Computed values

crystal	system	theory	remark	result
bare W(110)	ZrCl4 adsorbed on a full inhibitor layer of (dimethylamino)trimethylsilane (bound by SiMe3(NMe2) → SiC5H14N* + ½ H2; 2.0 per nm²), less one molecule per cell,, 1.48 nm² cell	rev-vdW-DF2//r2SCAN+rVV10	not checked against measurements	molecular adsorption energy (negative if bound) -3.55 eV
gas-phase reaction TaBr5 + H2S → TaBr4(SH) + HBr	-	transition-state theory on CCSD(T)//PBE0-D3(BJ)	not checked against measurements; the barrier from the reactants' complex may be much higher	log10 of the effective first-order rate constant in s⁻¹ for 100 Pa of coreactant at 200 °C -0.8; log10 of the effective first-order rate constant in s⁻¹ for 100 Pa of coreactant at 300 °C -0.2; log10 of the effective first-order rate constant in s⁻¹ for 100 Pa of coreactant at 400 °C 0.2
the aqueous cleavage of the Si-C bond of Si(CH2SiH3)(OH)2-CH2SiH3 (a cluster model of SiC or SiCO) by water	3 further explicit waters, in pure water, direct path with no adduct	PBE0-D3(BJ)/SMD//B3LYP-D4	this method missed its lab check	Gibbs free energy of the reactant complex relative to the separated reactants at 25 °C 5.2 kJ/mol; Gibbs energy of the transition state relative to the separated reactants (Si-O forms, Si-C breaks and 4 H transfers, 25 °C) 181.7 kJ/mol; relative Gibbs energy of the post-reaction complex (25 °C, separated reactants as zero) -64.5 kJ/mol
InMe3 adsorbed on amorphous SiO2 with 4.1 OH per nm²	coverage 0.69 per nm², intact	CCSD(T)-corrected RPA+rSE//r2SCAN+rVV10	not checked against measurements; the cluster correction is less sure than usual; one small patch, and a learned potential made the glass; the surface is metastable, as it has a lower form	E_slab+ads − E_slab − E_ads,free -0.70 eV